DFT results

a 2H-GaN drift region with a thickness of 10 µm and a doping level of 7 × 10¹⁵ cm⁻³ was studied in VASP (PBE), where its reverse breakdown voltage VBR equals 1220 V, its log₁₀ tunnelling current density at breakdown equals -2.20 A/cm² and its electron drift velocity at the breakdown field equals 1.12 10⁷ cm/s.
Within VASP (PBE), 1.55-micron-thick AlGaAs2 with 1E15/cm³ doping is found to have a reverse breakdown voltage VBR of 48.2 V, a log₁₀ tunnelling current density at breakdown of -10 A/cm², a threshold energy for electron-initiated impact ionization of 2.54 eV, an electron drift velocity at the breakdown field of 0.592 10⁷ cm/s and a field for a hole ionization rate of 10⁴ cm⁻¹ of 0.347 MV/cm.
Within VASP (PBE), 1.4-micron-thick Ga2AsP with 1E15/cm³ doping is found to have a reverse breakdown voltage VBR of 47.7 V, a log₁₀ tunnelling current density at breakdown of -9.78 A/cm² and a threshold energy for electron-initiated impact ionization of 2.55 eV.
Within diode avalanche simulation with ionisation coefficients from HSE06-matched PBE bands and PBE phonons, 0.5 µm of AlInAs2, doped to 5e16 cm⁻³ is found to have a reverse breakdown voltage VBR of 21.8 V.
2e15 cm-3 doped 3C-BN of thickness 21 µm was studied in PBE bands corrected to HSE06 with PBE electron-phonon scattering, in energy-diffusion and device equations, where its reverse breakdown voltage VBR equals 6750 V.
6 µm of 3C-BN, doped to 2e15 cm⁻³ was studied in VASP (PBE), where its reverse breakdown voltage VBR equals 2200 V, its electric field at αn = 10⁴ cm⁻¹ equals 7.30 MV/cm and its Eth for impact ionization by holes equals 6.45 eV.
Within VASP (mBJ), a 10-µm-thick 3C-C drift layer doped to 1 × 10¹⁶ cm⁻³ is found to have a reverse breakdown voltage VBR of 1560 V, a peak field Epk at the breakdown voltage of 3.12 MV/cm and an electric field at αn = 10⁴ cm⁻¹ of 5.38 MV/cm.